Q: What does transition-state theory with Eckart tunneling on PW6B95-D3(BJ)//ωB97X-D3(BJ) give for the protolytic elimination of H2 from SiHCl3 + CH3SH to form SiCl3SCH3 in the gas phase (remark: the same calculation in ωB97M-V missed its lab check on rates)?
A: The log10 k at 100 °C (high-pressure limit, k in cm³ molecule⁻¹ s⁻¹) is -38.1, the log10 k at 200 °C (high-pressure limit, k in cm³ molecule⁻¹ s⁻¹) is -33.2, the log10 k at 300 °C (high-pressure limit, k in cm³ molecule⁻¹ s⁻¹) is -30.0 and the log10 k at 400 °C (high-pressure limit, k in cm³ molecule⁻¹ s⁻¹) is -27.6.

Task: estimate the transition-state theory with Eckart tunneling on r²SCAN-D4//ωB97X-D3(BJ) result for the protolytic elimination of HCl from Al(CH3)2Cl + HBr to form Al(CH3)2Br in the gas phase (remark: the same calculation in ωB97M-V missed its lab check on rates; overstated, as the saddle lies below the reactants).
Answer: log10 k at 100 °C (high-pressure limit, k in cm³ molecule⁻¹ s⁻¹) -10.2, log10 k at 200 °C (high-pressure limit, k in cm³ molecule⁻¹ s⁻¹) -10.7, log10 k at 300 °C (high-pressure limit, k in cm³ molecule⁻¹ s⁻¹) -11.1 and log10 k at 400 °C (high-pressure limit, k in cm³ molecule⁻¹ s⁻¹) -11.3

Q: What does transition-state theory with Eckart tunneling on ωB97M-V//ωB97X-D3(BJ) give for the gas-phase oxidative addition Rh(EtCp)(CO) + H2O → RhH(EtCp)(OH)(CO) (remark: this method missed its lab check on rates; may be far slower at low pressure)?
A: The log10 k at 100 °C (high-pressure limit, k in cm³ molecule⁻¹ s⁻¹) is -16.8, the log10 k at 200 °C (high-pressure limit, k in cm³ molecule⁻¹ s⁻¹) is -16.3, the log10 k at 300 °C (high-pressure limit, k in cm³ molecule⁻¹ s⁻¹) is -15.9 and the log10 k at 400 °C (high-pressure limit, k in cm³ molecule⁻¹ s⁻¹) is -15.6.

Q: What does transition-state theory with Eckart tunneling on PW6B95-D3(BJ)//ωB97X-D3(BJ) give for the exchange reaction HfF4(g) + SiH(CH3)3(g) → HfHF3(g) + SiF(CH3)3(g) (remark: not checked against measurements)?
A: The log10 k at 100 °C (high-pressure limit, k in cm³ molecule⁻¹ s⁻¹) is -24.6, the log10 k at 200 °C (high-pressure limit, k in cm³ molecule⁻¹ s⁻¹) is -22.5, the log10 k at 300 °C (high-pressure limit, k in cm³ molecule⁻¹ s⁻¹) is -21.0 and the log10 k at 400 °C (high-pressure limit, k in cm³ molecule⁻¹ s⁻¹) is -20.0.

Task: estimate the transition-state theory with Eckart tunneling on PW6B95-D3(BJ)//ωB97X-D3(BJ) result for the ligand exchange Sb(N(CH3)2)3 + SiH2Cl2 → Sb(N(CH3)2)2Cl + SiH2ClN(CH3)2 in the gas phase (remark: not checked against measurements; part of the path wasn't followed, so the barrier may be higher; a lower saddle may exist; overstated, as the saddle lies below the reactants).
Answer: log10 k at 100 °C (high-pressure limit, k in cm³ molecule⁻¹ s⁻¹) -17.3, log10 k at 200 °C (high-pressure limit, k in cm³ molecule⁻¹ s⁻¹) -17.1, log10 k at 300 °C (high-pressure limit, k in cm³ molecule⁻¹ s⁻¹) -16.9 and log10 k at 400 °C (high-pressure limit, k in cm³ molecule⁻¹ s⁻¹) -16.8

Task: estimate the transition-state theory with Eckart tunneling on PW6B95-D3(BJ)//ωB97X-D3(BJ) result for the gas-phase addition VOCl3 + SiH2Cl2 → V(SiH2ClO)Cl4 (remark: not checked against measurements; may be far slower at low pressure).
Answer: log10 k at 100 °C (high-pressure limit, k in cm³ molecule⁻¹ s⁻¹) -30.0, log10 k at 200 °C (high-pressure limit, k in cm³ molecule⁻¹ s⁻¹) -26.9, log10 k at 300 °C (high-pressure limit, k in cm³ molecule⁻¹ s⁻¹) -24.8 and log10 k at 400 °C (high-pressure limit, k in cm³ molecule⁻¹ s⁻¹) -23.3

Task: estimate the transition-state theory with Eckart tunneling on r²SCAN-D4//ωB97X-D3(BJ) result for the protolytic elimination of HCl from BCl3 + PH3 to form BCl2PH2 in the gas phase (remark: the same calculation in ωB97M-V missed its lab check on rates).
Answer: log10 k at 100 °C (high-pressure limit, k in cm³ molecule⁻¹ s⁻¹) -28.3, log10 k at 200 °C (high-pressure limit, k in cm³ molecule⁻¹ s⁻¹) -25.0, log10 k at 300 °C (high-pressure limit, k in cm³ molecule⁻¹ s⁻¹) -22.8 and log10 k at 400 °C (high-pressure limit, k in cm³ molecule⁻¹ s⁻¹) -21.2

Task: estimate the transition-state theory with Eckart tunneling on PBE0-D3(BJ)//ωB97X-D3(BJ) result for the formation of SiF3 and SiCl3F from SiF4 and SiCl3 via gas-phase abstraction.
Answer: log10 k at 100 °C (high-pressure limit, k in cm³ molecule⁻¹ s⁻¹) -30.9, log10 k at 200 °C (high-pressure limit, k in cm³ molecule⁻¹ s⁻¹) -27.3, log10 k at 300 °C (high-pressure limit, k in cm³ molecule⁻¹ s⁻¹) -24.9 and log10 k at 400 °C (high-pressure limit, k in cm³ molecule⁻¹ s⁻¹) -23.2

Q: What does transition-state theory with Eckart tunneling on r²SCAN-D4//ωB97X-D3(BJ) give for the gas-phase ligand exchange Pt(CH3)3Cp + GeH4 → PtH(CH3)2Cp + GeH3CH3 (remark: not checked against measurements; part of the path wasn't followed, so the barrier may be higher)?
A: The log10 k at 100 °C (high-pressure limit, k in cm³ molecule⁻¹ s⁻¹) is -32.5, the log10 k at 200 °C (high-pressure limit, k in cm³ molecule⁻¹ s⁻¹) is -28.6, the log10 k at 300 °C (high-pressure limit, k in cm³ molecule⁻¹ s⁻¹) is -26.0 and the log10 k at 400 °C (high-pressure limit, k in cm³ molecule⁻¹ s⁻¹) is -24.2.

Q: What does transition-state theory with Eckart tunneling on ωB97M-V//ωB97X-D3(BJ) give for the exchange reaction GeH4(g) + BCl3(g) → GeH3Cl(g) + BHCl2(g) (remark: not checked against measurements)?
A: The log10 k at 100 °C (high-pressure limit, k in cm³ molecule⁻¹ s⁻¹) is -28.1, the log10 k at 200 °C (high-pressure limit, k in cm³ molecule⁻¹ s⁻¹) is -24.8, the log10 k at 300 °C (high-pressure limit, k in cm³ molecule⁻¹ s⁻¹) is -22.7 and the log10 k at 400 °C (high-pressure limit, k in cm³ molecule⁻¹ s⁻¹) is -21.1.

Q: What does transition-state theory with Eckart tunneling on PBE0-D3(BJ)//ωB97X-D3(BJ) give for the gas-phase insertion NbH3Cp2 + SiCl2 → NbH2(SiHCl2)Cp2 (remark: the same calculation in ωB97M-V missed its lab check on rates; overstated, as the saddle lies below the reactants; may be far slower at low pressure)?
A: The log10 k at 100 °C (high-pressure limit, k in cm³ molecule⁻¹ s⁻¹) is -9.6, the log10 k at 200 °C (high-pressure limit, k in cm³ molecule⁻¹ s⁻¹) is -9.7, the log10 k at 300 °C (high-pressure limit, k in cm³ molecule⁻¹ s⁻¹) is -10.3 and the log10 k at 400 °C (high-pressure limit, k in cm³ molecule⁻¹ s⁻¹) is -11.0.

Task: estimate the transition-state theory with Eckart tunneling on PBE0-D3(BJ)//ωB97X-D3(BJ) result for the exchange reaction TaH2I3(g) + SiH4(g) → TaH3I2(g) + SiH3I(g) (remark: not checked against measurements).
Answer: log10 k at 100 °C (high-pressure limit, k in cm³ molecule⁻¹ s⁻¹) -23.5, log10 k at 200 °C (high-pressure limit, k in cm³ molecule⁻¹ s⁻¹) -21.4, log10 k at 300 °C (high-pressure limit, k in cm³ molecule⁻¹ s⁻¹) -20.0 and log10 k at 400 °C (high-pressure limit, k in cm³ molecule⁻¹ s⁻¹) -19.0